| Formula | Space group | Case | Theory | Remark | Result |
|---|---|---|---|---|---|
| amorphous In-Ga mixed oxide with a molar In-to-Ga ratio of 3:1 | - | In atom (neighbours O at 2.07, 2.07, 2.12, 2.18 and 2.34 Å; nearest metal In at 3.08 Å; 3.35 Å from the defect) at interstitial H (charge +1; as a hydroxyl; nearest metals Ga at 2.3 Å, In at 2.6 Å, In at 2.8 Å, In at 3.0 Å and In at 3.0 Å) | r²SCAN | not checked against measurements; a learned potential made the glass; without the cell's charged background, about 0.2 eV higher per unit of positive charge; with the core hole its sign may differ | initial-state In 1s binding-energy shift (relative to its element's mean in the defect-free film) 0.20 eV; initial-state In 1s binding-energy shift (relative to the same atom without the defect) 0.25 eV |
| a-In-Ga-Zn-O with an In:Ga:Zn atomic ratio of 2:1:2 | - | - | r²SCAN | a learned potential made the glass | share of Ga atoms with coordination number 4 64 %; share of Ga atoms with coordination number 5 34 %; share of Ga atoms with coordination number 6 2 % |
| SiH3NSiH2⁺ + H + 2e⁻ channel in electron ionization of gaseous NSi2H6 | - | parent molecule: disilylaminyl radical | PBE0-D3(BJ)//ωB97X-D3(BJ) | not checked against measurements | thermochemical threshold energy at 0 K 10.49 eV |
| Cu(111) (clean surface) | - | ordered monolayer of the thiol C18H38S (R-SH → RS* + ½ H2, R = octadecyl), 5.21 molecules per nm², 2 per cell | rev-vdW-DF2 | this kind of calculation missed its lab check; without the metal adatoms that real thiolates bind; such changes were mostly too negative | change in work function on coating -1.46 eV |
| zinc-blende AlAs | F-43m | O on As's site, in its lowest form at each charge | DD-r²SCAN | not checked against measurements | relaxation volume (charge 0) -21.7 Å³; slope of the formation energy with tensile biaxial strain in the (001) plane (charge 0) 111 meV/%; slope of the formation energy with tensile strain under uniaxial stress along [110] (charge 0, minimum over orientations) 7 meV/%; slope of the formation energy with tensile strain under uniaxial stress along [110] (charge 0, maximum over orientations) 102 meV/% |
| diamond cubic elemental silicon | Fd-3m | substitutional Mn impurity (Mn_Si), charge 0, spin 3/2, about C3v symmetry, nucleus: Si with 4 Si at 2.36 to 2.37 Å, 5.94 Å from the atom with the most spin, mean of 6 alike | DD-PBE0 on HSE06 geometries | may be spin-contaminated | net spin on the atom (in its Voronoi cell) -0.019 electrons |
| Cu2O(100) slab with 5.6 bridge-bonded OH per nm² (native Cu oxide model) | - | reaction C4H9S* → C4H8 + SH* at a full inhibitor layer of butanethiol (bound by BuSH + OH* → C4H9S* + H2O; 5.6 per nm²), 1.43 nm² cell | transition-state theory on r²SCAN+rVV10 | this method missed its lab check on layers' densities and losses | Arrhenius activation energy of the forward reaction (250 °C) 2.34 eV; log10 of the prefactor of the forward reaction in s⁻¹ (250 °C) 13.1; log10 of the rate constant of the forward reaction in s⁻¹ (250 °C) -9.5; log10 of the reverse rate constant in s⁻¹ (250 °C) -3.3; Arrhenius activation energy of desorption of the gaseous product (250 °C) 0.36 eV; log10 of the prefactor of desorption of the gaseous product in s⁻¹ (250 °C) 15.8 |
| bond scission of adsorbed SiCl(CH3)3 that gives Si(CH3)3* and Cl* on tungsten (110) | - | - | RPBE//rev-vdW-DF2 | the reactant is unbound in this method, so this means little | activation barrier from the adsorbed reactant 0.71 eV |
| gas-phase reaction CoCl2(AsH3) → CoCl2 + AsH3 | - | - | a collision-limit estimate on PBE0-D3(BJ) | not checked against measurements | log10 of an upper bound on the high-pressure rate constant in s⁻¹ (200 °C) 9.8; log10 of an upper bound on the high-pressure rate constant in s⁻¹ (300 °C) 10.8; log10 of an upper bound on the high-pressure rate constant in s⁻¹ (400 °C) 11.6 |
| a-InGaZnO4 (cooling rate 3 K/ps) | - | O atom (bonded to 1 In, 1 Ga and 2 Zn; 2.50 Å from the defect) at an O vacancy holding one H (charge -1; as H on metal; the missing O was bonded to 2 Ga and 1 Zn; nearest metals Zn at 1.4 Å, Ga at 1.4 Å, Ga at 2.0 Å, Zn at 3.4 Å and Zn at 3.7 Å) | HSE06 on r²SCAN geometries | such values missed their lab check; a learned potential made the glass; it may ionize in a larger cell; metals trap two of the electrons, and in HSE06 such forms are almost never as stable as charge +1 | quadrupole coupling C_Q of ¹⁷O 2.07 MHz |
| gas-phase dissociative electron attachment e⁻ + HfMeF → HfMe + F⁻ | - | - | ωB97M-V//ωB97X-D3(BJ) | not checked against measurements; the spin-orbit correction may lower a closed shell slightly too much | thermochemical threshold energy at 0 K 3.47 eV |
| adsorbate-free CoSi2(111) cut to expose an intact Si-Co-Si sandwich layer | - | C atom (bonded to O and Co; C-O 1.14 Å, C-Co 1.80 Å; one of 2 alike) of intact adsorbed Co(CO)3(NO), coverage 0.91 per nm² | RPBE ΔSCF on r²SCAN+rVV10 geometries | not checked against measurements; at best metastable, as a reacted form is lower | core-level C 1s binding-energy shift (relative to C bonded to O and Co in gaseous Co(CO)3(NO), after adding the adsorbate-free surface's work function) -2.37 eV |
| V_O–H complex near the Si(001)/HfO2 interface | - | 0.3 Å into the amorphous HfO2 from interface 1, the upper (001) face of Si against HfO2 | HSE06 | one site in one model; the passivant doesn't stay bonded at the defect; includes a wider rearrangement of the stack; its depth differs with its charge; this method missed its lab check | transition level above valence band of Si (+3/+1) 0.83 eV |
| Cu monomer on Nb(110) | - | - | RPBE | the same calculation in r2SCAN+rVV10 missed its lab check on barriers | hopping diffusion barrier in the easiest direction 0.234 eV |
| titanium monosilicide | Pnma | N diffusing interstitially, at the highest saddle for diffusion in three dimensions, N next to 1 Si and 3 Ti | r²SCAN | - | Bader charge of N -1.93 e; Bader volume of N 11.8 Å³ |
| amorphous AlF3 (a-AlF3) | - | reaction Al* + F* + SiI4(g) → AlI* + SiFI3(g) at a top Al atom (originally bonded to 5 F), 1.39 nm² cell | rev-vdW-DF2//r²SCAN+rVV10 | not checked against measurements; one site of one small amorphous model | reaction energy of the ligand's uptake 0.00 eV |
| metal-ferroelectric-metal stack of (001)-oriented Pca2_1 Hf0.5Zr0.5O2 and Si-terminated CoSi2(001) at zero bias | - | 16 cation planes thick, ordered alloy, fluorite-type CoSi2 strained to fit the film, abrupt single-domain model, polarization counted from cubic fluorite, planes counted from the interface that the polarization points away from | r²SCAN+rVV10 | not checked against measurements; the electrode is strained by up to 5.1% | density of states at the Fermi level in cation plane 1 0.052 per eV per cation; density of states at the Fermi level in cation plane 2 0.0058 per eV per cation; density of states at the Fermi level in cation plane 3 0.00022 per eV per cation; density of states at the Fermi level in cation plane 4 1.3e-05 per eV per cation; density of states at the Fermi level in cation plane 5 8.9e-07 per eV per cation; density of states at the Fermi level in cation plane 6 5.8e-08 per eV per cation |
| low-k organosilicate glass (SiCOH) with a 1:1 CH3:Si ratio (Si22C22O33H66 supercell) | - | reaction Si-CH3 + HCl → Si-Cl + CH4 of one molecule with one Si-CH3 bond, at one 1.85 Å bond picked for a low product, with the attacked Si bonded to 2 O and 2 C, and the leaving C to 3 H and 1 Si at angles of 110°, 111° and 112° to the bond | PBE0-D3(BJ) on r²SCAN+rVV10 geometries | barely checked against measurements; the glass is a bond-switching model; probably about 0.2 eV too low, to judge by coupled cluster on molecules | transition-state energy (relative to the free gas and the empty glass) 1.51 eV; activation barrier (from the molecule's lowest state beside the bond) 1.43 eV |
| gaseous RuCl(NH2) | - | name: amidochlororuthenium | ωB97M-V//ωB97X-D3(BJ) | spin-contaminated | N 2p share of the orbital emptied by vertical ionization 76 %; Ru 4d share of the orbital emptied by vertical ionization 19 %; Cl 3p share of the orbital emptied by vertical ionization 4 %; root-mean-square radius of the orbital emptied by vertical ionization 1.6 Å |
| antiparallel bilayer of HfSe2 with its upper layer shifted 5/12 of the cell's long diagonal from AbC CbA stacking | - | at -4% biaxial strain, sites lettered from the bottom, anions in capitals, AbC AcB is at 1/3 | r²SCAN+rVV10 | not checked against measurements | energy relative to AbC AcB stacking 6.81 meV per unit cell; interlayer spacing between the facing atomic planes 3.237 Å; electrostatic potential step (vacuum above minus below) 54.6 mV |
| baddeleyite (zirconium(IV) oxide) | - | defect pair of a C atom occupying an O lattice site and a Ge atom occupying a Zr lattice site (C_O–Ge_Zr), charge +2, on the O site with 3 Zr at 2.05 to 2.16 Å, atom: C with 2 O at 1.28 to 1.29 Å and 1 Ge at 1.94 Å, part of the defect | r²SCAN ΔSCF | such values missed their lab check; less sure, as charge may have moved towards the hole | core-level C 1s binding-energy shift (relative to interstitial C at charge +4) -3.36 eV; final-state (screening) part of the C 1s shift (relative to interstitial C at charge +4) -0.65 eV |
| aqueous B–O bond breaking by the HF2⁻ ion in borosilicate glass modeled as the cluster [B(OH)3-OSiH3]⁻ | - | 3 further explicit waters, etchant at 1 mol/L, dissociative path | DLPNO-CCSD(T)/CBS//B3LYP-D4 plus ωB97M-V/SMD solvation | this method missed its lab check; continuum solvation is poor at so high a charge | Gibbs energy barrier at 25 °C (largest rise from the reactants or any minimum reached first) 49.9 kJ/mol; log10 of the Eyring rate per bond in s⁻¹ (25 °C, 1 mol/L of etchant) 4.1 |
| Si–N bond cleavage in Si(NH2)3-NHBH2 (a cluster model of SiBN) by HF together with H3O⁺ in aqueous solution | - | 3 further explicit waters, etchant at 1 mol/L, its parts already together, associative path | LC-ωPBE-D3(BJ)/SMD//B3LYP-D4 | this method missed its lab check; in ωB97M-V/SMD it lies below a neighboring minimum, so is no barrier from that side | Gibbs energy of the second transition state relative to the separated reactants (H transfer, 25 °C) -55.7 kJ/mol |
| gas-phase electron-impact dissociative ionization e + IrO2(OH) → IrO2⁺ + OH + 2e | - | - | r²SCAN-D4//ωB97X-D3(BJ) | not checked against measurements | thermochemical threshold energy at 0 K 14.26 eV |
| fragmentation pathway [CF2ClBr]⁺ → CF2Cl + [Br]⁺ (gas phase) | - | - | ωB97M-V//ωB97X-D3(BJ) | not checked against measurements | dissociation energy at 0 K 3.48 eV |
| oxidation of the Ge–Ge bond in the Ge model cluster GeH(GeH3)2-GeH3 by aqueous H2O2 | - | 3 further explicit waters, etchant at 1 mol/L, one-step oxidation | B3LYP-D4/C-PCM | this method missed its lab check; B3LYP-D4 and ωB97M-V disagree, so the saddle may be misplaced; ωB97M-V's barriers for Ge and SiGe are far above those from measured etch rates | Gibbs energy rise at 25 °C (between the two points that set ωB97M-V's barrier) 143.1 kJ/mol |
| reaction 1/2 [Al(N(CH3)2)3]2(g) + IrCp(CO)2(g) → IrAl(s) + CpH(g) + 3 CH3NCH2(g) + 2 CO(g) + H2(g) | - | - | r²SCAN+rVV10//rev-vdW-DF2 | this method missed its lab check, putting depositions too far uphill | electronic reaction energy 5.05 eV; reaction free energy with each gas at 1 bar (200 °C) 0.40 eV; reaction free energy with each gas at 1 bar (300 °C) -0.44 eV; reaction free energy with each gas at 1 bar (400 °C) -1.28 eV |
| amorphous SiO2 with 4.1 OH per nm² | - | reaction O-H* + AlMe3 → O-AlMe2* + CH4 (AlMe3 = trimethylaluminium) at a full inhibitor layer of (dimethylamino)trimethylsilane (bound by SiMe3(NMe2) + H* → SiC3H9* + C2H7N; 2.8 per nm²), 1.45 nm² cell, gas at 10 Pa | transition-state theory on r²SCAN+rVV10 | not checked against measurements; one patch of a glass that a learned potential made; the slab has a lower form; with estimated vibrations | log10 of the net rate per site in s⁻¹, ignoring competing reactions (150 °C) -8.8; log10 of the net rate per site in s⁻¹, ignoring competing reactions (250 °C) -7.8; log10 of the net rate per site in s⁻¹, ignoring competing reactions (350 °C) -7.1 |
| a-Si2N2O (1.7 NH2 nm⁻², 3.4 OH nm⁻², 3.4 NH nm⁻²) | - | etch step (*NH)2(*O)Si(OH) + HCl(g) → (*NH)(*O)SiCl(OH) + *NH2 (HCl breaking the Si-N back bond), at the Si that starts bonded to O at 1.62, O at 1.66, N at 1.70 and N at 1.73 Å, whose 1.73 Å bond breaks, 1.18 nm² cell | r²SCAN+rVV10 | a proton is already shared or passed in the adsorbed state; one patch of a glass that a learned potential made; one site of one small amorphous model; the surface is metastable, as it has a lower form | zero-point correction to the adsorption energy before reaction 0.11 eV |
| adsorbate-free Ir (111) facet | - | surface Ir atom (bonded to 9 Ir, and to C and Co of the adsorbate; level with the adsorbate-free surface's top heavy atom) beside intact adsorbed CoCp(CO)2, coverage 0.98 per nm² | r²SCAN+rVV10 | partly dissociated, with a bond stretched by over 18%; at best metastable, as a reacted form is lower | shortest bond length Ir-Ir 2.67 Å; longest bond length Ir-Ir 2.82 Å; bond length Ir-C (to the adsorbate) 2.12 Å; bond length Ir-Co (to the adsorbate) 2.50 Å |
| the gas-phase ion-pair formation e⁻ + BCl2Br → BClBr⁺ + Cl⁻ + e⁻ | - | - | B2GP-PLYP-D3(BJ)//ωB97X-D3(BJ) | not checked against measurements | thermochemical threshold energy at 0 K 8.65 eV |
| an isolated pair of neutral Ne and Zn atoms | - | lowest electronic state found, relative to the separate atoms | scalar-relativistic r²SCAN | not checked against measurements | interaction energy (1 Å apart) 47.82 eV; interaction energy (1.1 Å apart) 29.18 eV; interaction energy (1.2 Å apart) 18.07 eV; interaction energy (1.3 Å apart) 11.43 eV; interaction energy (1.4 Å apart) 7.411 eV; interaction energy (1.5 Å apart) 4.936 eV |